Simulation summary

rock-salt lead telluride [Fm-3m, cubic], -0.5% biaxial strain in the (110) plane
functional: GGA-PBE
strain energy per atom: 0.438 meV/atom
average in-plane stress (σxx + σyy)/2 (tensile > 0): -0.381 GPa

MgW [Cmmm, orthorhombic], -0.75% biaxial strain in the (001) plane
functional: PET-OMAD-S (machine-learned potential)
strain energy per atom: 2.635 meV/atom
average in-plane stress (σxx + σyy)/2 (tensile > 0): -3.370 GPa

Mg2ZnO3 [Immm, orthorhombic], +2% biaxial strain in the (010) plane
functional: rigid-ion Morse (force field)
strain energy per atom: 7.095 meV/atom
average in-plane stress (σxx + σyy)/2 (tensile > 0): 5.739 GPa

AlCl3 [C2/m], +2% biaxial strain in the (001) plane
functional: PBE+D3(BJ)
strain energy per atom: 4.413 meV/atom
average in-plane stress (σxx + σyy)/2 (tensile > 0): 1.786 GPa

SnSi7 [P-43m, cubic], +1.5% uniaxial strain along [110], other dimensions held
functional: GFN1-xTB (tight binding)
strain energy per atom: 2.219 meV/atom
uniaxial stress (+ tensile, − compressive): 2.050 GPa

La2PdCuSb4 [P-4m2, tetragonal], +1.5% biaxial strain in the (001) plane
functional: PET-MAD-S 1.6 (machine-learned potential)
strain energy per atom: 2.875 meV/atom
average in-plane stress (σxx + σyy)/2 (tensile > 0): 1.230 GPa

Rb2PtS2 [Immm, orthorhombic], +3% biaxial strain in the (001) plane, other dimensions held
functional: GGA-PBE
strain energy per atom: 13.88 meV/atom
average in-plane stress (σxx + σyy)/2 (tensile > 0): 2.655 GPa

GaAlO3 [Cm, monoclinic], -1.5% biaxial strain in the (001) plane
functional: PET-OMAD-S (machine-learned potential)
strain energy per atom: 4.711 meV/atom
average in-plane stress (σxx + σyy)/2 (tensile > 0): -4.997 GPa

Ti2TaAl3 [Pmmm], +3% biaxial strain in the (100) plane
functional: EAM (force field)
remark: doubtful: it relaxed to a cell whose proportions differ from the given one's by over 8%
strain energy per atom: 15.16 meV/atom
average in-plane stress (σxx + σyy)/2 (tensile > 0): 4.302 GPa

wurtzite zinc sulfide, -2.4% biaxial strain in the (0001) plane
functional: GGA-PBE
strain energy per atom: 11.85 meV/atom
average in-plane stress (σxx + σyy)/2 (tensile > 0): -3.749 GPa

bismuth tungstate [Cmce, orthorhombic], +2% uniaxial strain along [001]
functional: GGA-PBEsol
strain energy per atom: 3.305 meV/atom
uniaxial stress (+ tensile, − compressive): 4.118 GPa

Ag3CuCo2Sn2 [Amm2, orthorhombic], -3% uniaxial strain along [100]
functional: CHGNet 0.3.0 (machine-learned potential)
strain energy per atom: 4.079 meV/atom
uniaxial stress (+ tensile, − compressive): -2.611 GPa

CuInW2O8 [P2], +2% uniaxial strain along [001]
functional: GGA-PBEsol
strain energy per atom: 2.309 meV/atom

Sc3Al2N5 [R-3m, rhombohedral], -4.5% biaxial strain in the (0001) plane, other dimensions held
functional: GGA-PBE
strain energy per atom: 79.39 meV/atom
average in-plane stress (σxx + σyy)/2 (tensile > 0): -30.30 GPa

Si5GeN8 [Pm, monoclinic], +3% uniaxial strain along [100], other dimensions held
functional: GGA-PBEsol
remark: doubtful
strain energy per atom: 10.23 meV/atom

SnMoO4 [Cmmm, orthorhombic], +1% biaxial strain in the (001) plane
functional: MACE-MPA-0 (machine-learned potential)
strain energy per atom: 1.698 meV/atom
average in-plane stress (σxx + σyy)/2 (tensile > 0): 2.154 GPa